DFT results

rMS-RPBEl predicts that AgLaOSe (space group P4/nmm, No. 129) has a hole mass (harmonic mean over directions) of 0.521 m_e.
DFT-LDA gives BMgN2Na (space group I-4m2, No. 119) a hole mass (harmonic mean over directions) of 1.419 m_e.
DFT-LDA gives S2SeTe3Zn6 (space group P1, No. 1) a hole mass (harmonic mean over directions) of 0.261 m_e.
r²SCAN-L predicts that silver copper hafnium selenide (AgCuHfSe3) (space group Cmcm, No. 63) has a hole mass (harmonic mean over directions) of 0.414 m_e.